First-principles data

With hybrid DFT (HSE06), we obtain for Sc6AlN7 (Immm) (-1.6% (001) biaxial strain) a calculated energy band gap of 1.0 eV.
With DFT (PBEsol), we obtain for CsGaGeBrCl5 (P1) a static dielectric constant of 14.
Calculations on Cs5AuO2Se (P4/mmm) (on the lattice of Cs5AuO2Te) with hybrid DFT (HSE06) (remark: without LO-TO splitting) yield a maximum zone-center phonon frequency (no LO-TO splitting) of 567 1/cm.
With MACE-MPA-0 (machine-learned potential), we obtain for ZrRuN (P4/nmm) a Voigt–Reuss–Hill shear modulus of 92.33 GPa, an E_VRH of 245.6 GPa, a second-order elastic constant C11 of 329.3 GPa, a second-order elastic constant C12 of 201.2 GPa, a second-order elastic constant C13 of 192.2 GPa and a second-order elastic constant C33 of 339.2 GPa.